{"formula": "Cs2RbMgF5", "sg": "Immm", "xc": "r2SCAN meta-GGA", "average QTAIM charge of Cs [e]": 0.89, "average QTAIM charge of Rb [e]": 0.91, "average QTAIM charge of Mg [e]": 1.79, "average QTAIM charge of F [e]": -0.89}
{"formula": "Mo3Rh2Pt2", "sg": "P-1", "xc": "r2SCAN meta-GGA", "average QTAIM charge of Mo [e]": 0.78, "average QTAIM charge of Rh [e]": -0.37, "average QTAIM charge of Pt [e]": -0.80}
{"formula": "Mg4Ni5Bi4", "sg": "R3m, no. 160", "xc": "r2SCAN meta-GGA", "average QTAIM charge of Mg [e]": 1.58, "average QTAIM charge of Ni [e]": -0.80, "average QTAIM charge of Bi [e]": -0.57}
{"formula": "Ca3Pd2Zn2", "sg": "Pbcm, no. 57", "xc": "r2SCAN meta-GGA", "average QTAIM charge of Ca [e]": 1.33, "average QTAIM charge of Pd [e]": -1.38, "average QTAIM charge of Zn [e]": -0.61}
{"formula": "Ta3Al2C", "sg": "P4132, no. 213", "xc": "r2SCAN meta-GGA", "average QTAIM charge of Ta [e]": 0.63, "average QTAIM charge of Al [e]": 0.03, "average QTAIM charge of C [e]": -1.97}
{"formula": "C14H14Cl4O", "sg": "P-1, no. 2", "xc": "r2SCAN+rVV10", "average QTAIM charge of C [e]": 0.11, "average QTAIM charge of H [e]": 0.05, "average QTAIM charge of O [e]": -1.20, "average QTAIM charge of Cl [e]": -0.26}
{"formula": "zirconium selenite", "sg": "P21/c, no. 14", "xc": "r2SCAN meta-GGA", "average QTAIM charge of Zr [e]": 2.77, "average QTAIM charge of Se [e]": 2.17, "average QTAIM charge of O [e]": -1.19}
{"formula": "Sc3NiZn", "sg": "Cmcm", "xc": "r2SCAN meta-GGA", "average QTAIM charge of Sc [e]": 1.19, "average QTAIM charge of Ni [e]": -1.87, "average QTAIM charge of Zn [e]": -1.53}
{"formula": "perovskite potassium trifluorozincate", "xc": "r2SCAN meta-GGA", "average QTAIM charge of K [e]": 0.90, "average QTAIM charge of Zn [e]": 1.52, "average QTAIM charge of F [e]": -0.80}
{"formula": "Na3CeSc3Se8", "sg": "R-3m", "xc": "r2SCAN+rVV10", "average QTAIM charge of Na [e]": 0.86, "average QTAIM charge of Ce [e]": 1.82, "average QTAIM charge of Sc [e]": 1.82, "average QTAIM charge of Se [e]": -1.23}
{"formula": "Sc3Zr3FeSb2", "sg": "P-62m, no. 189", "xc": "r2SCAN meta-GGA", "average QTAIM charge of Sc [e]": 1.30, "average QTAIM charge of Zr [e]": 0.83, "average QTAIM charge of Fe [e]": -2.42, "average QTAIM charge of Sb [e]": -1.99}
{"formula": "CoTi6N4", "sg": "Cmcm", "xc": "r2SCAN meta-GGA", "average QTAIM charge of Co [e]": -1.96, "average QTAIM charge of Ti [e]": 1.56, "average QTAIM charge of N [e]": -1.85}